{"formula": "a 4-atom Mo cluster on monolayer 1T-HfS2", "case": "unreacted with the surface", "xc": "rev-vdW-DF2", "remark": "the same calculation in r2SCAN+rVV10 missed its lab check; rests on an intact structure that is metastable against reacting with the surface; the flat form isn't level", "energy of the heaped or upright form less the flat-lying form [eV]": -0.61}
{"formula": "bare hexagonal La2O3(0001)", "case": "reaction La* + 3 HCl(g) + 2 PMe3(g) → La vacancy holding 3 H + LaCl3(PMe3)2(g) at a top La atom (originally bonded to 6 O), 1.20 nm² cell", "xc": "HSE06-D3(BJ)//r²SCAN+rVV10", "remark": "not checked against measurements; the last uptake includes an O atom's return to its site", "net reaction energy per atom removed [eV]": -3.34}
{"formula": "aqueous [Pt(OH)4]²⁻", "case": "square planar, singlet", "xc": "B3LYP-D4/C-PCM with no outer waters", "O–H distance for the bond involving the most positive hydrogen atom [Å]": 0.968, "zero-point vibrational energy (ZPVE) [kJ mol⁻¹]": 131.6, "symmetric Pt–L stretch frequency (harmonic) [cm-1]": 516, "CN of Pt": 4}
{"formula": "flake-C10 adsorbed on Ir(211)", "case": "flake-C10: two fused rings of six bare carbon atoms", "xc": "RPBE//rev-vdW-DF2", "remark": "the same calculation in rev-vdW-DF2 missed its lab check", "formation energy referenced to gas-phase CH4 and H2 [eV]": 19.19}
{"formula": "Hf(NMe2)4 adsorbed on hydroxylated wurtzite ZnO(10-10), with 3.0 terminal OH, 3.0 bridging OH and 3.0 H2O per nm²", "case": "molecular adsorption, coverage 0.75 nm⁻²", "xc": "ωB97M-V//r²SCAN+rVV10", "remark": "not checked against measurements; at best metastable, as a reacted form is lower in r2SCAN+rVV10", "adsorbate binding energy Eb (more negative = stronger binding) [eV]": -1.60}
{"formula": "gas-phase reaction Mo(NH2)6 → Mo(NH2)5 + NH2", "xc": "a collision-limit estimate on CCSD(T)//PBE0-D3(BJ)", "remark": "not checked against measurements", "maximum possible log10 k∞ at 200 °C, k∞ in s⁻¹": 3.0, "maximum possible log10 k∞ at 300 °C, k∞ in s⁻¹": 6.1, "maximum possible log10 k∞ at 400 °C, k∞ in s⁻¹": 8.2}
{"formula": "SiO2 on Si0.75Ge0.25(001) strained to Si", "case": "O atom (bonded to 2 Si at 1.61 to 1.68 Å with an angle of 150°; 2.5 Å from the defect's centre; 0.1 Å into the Si0.75Ge0.25 from the interface) at interstitial H (charge +1; 1.0 Å into the Si0.75Ge0.25 from the interface) in a stack", "xc": "r²SCAN ΔSCF on HSE06 geometries", "remark": "atoms' shifts narrowly missed their lab check; one small model of the interface; the alloy is an ordered stand-in; includes this model's interface dipole", "ΔEB(O 1s) referenced to the average line position inside the a-SiO2 layer without the defect [eV]": -0.29}
{"formula": "reaction cyclo[CH(SiH2)CHCHCHCH]* → cyclo[CH(SiH)CHCHCHCH]* + H* on Si-terminated TiSi(210) (axes b < c < a)", "xc": "harmonic transition-state theory on RPBE//rev-vdW-DF2", "200 °C forward rate constant, log10(k/s⁻¹)": 10.9, "300 °C forward rate constant, log10(k/s⁻¹)": 11.3, "400 °C forward rate constant, log10(k/s⁻¹)": 11.7, "log10 kb (s⁻¹ per site, unit coverages) at 300 °C": 12.0}
{"formula": "MoO(NH)Cl* + H* → MoO(NH)* + HCl* on the Mo/N-terminated β-Mo2N(001) surface", "xc": "r²SCAN+rVV10//rev-vdW-DF2", "remark": "this method puts whole depositions too far uphill", "energy of reaction with all species adsorbed separately [eV]": 1.60}
{"formula": "Si2Br6 in the solid state", "case": "molecular solid, C2/m, 1 f.u. per primitive cell", "xc": "r²SCAN+rVV10//rev-vdW-DF2", "remark": "the same calculation in rev-vdW-DF2 missed its lab check on differences between like compounds", "electronic energy change on sublimation (no vibrational terms) [kJ mol⁻¹]": 82.7, "Δ_subH at 298 K [kJ mol⁻¹]": 77.7}
{"formula": "the gas-phase reaction Hf(CH3)2Cp2 + Si(O)(OSiH3)3 → Hf(CH2)(CH3)Cp2 + Si(OH)(OSiH3)3", "case": "second reactant: a molecular model of a non-bridging oxygen, which is an Si-O radical; surface modeled: silica", "xc": "ωB97X-D3(BJ)", "length of the reacting C–H bond in the first reactant [Å]": 1.10, "Mayer bond order of the reacting C-H bond in the first reactant": 0.93, "q_Hirshfeld(Hf) in the first reactant [e]": 0.53, "Hirshfeld (stockholder) charge on the carbon atom at the site of reaction in the first reactant [e]": -0.32}
{"formula": "pristine Ru(0001)", "case": "tricarbonyl(2,3-dimethylbutadiene)ruthenium adsorbed on a full inhibitor layer of butanal (bound by butanal → C4H7O* + ½ H2; 3.8 per nm²), 10 Pa gas pressure, 1.57 nm² cell", "xc": "transition-state theory on optB88-vdW//r²SCAN+rVV10", "remark": "not checked against measurements; with estimated vibrations", "log10(θ) at adsorption-desorption equilibrium for the intact molecule, 250 °C, reactions ignored": -8.1}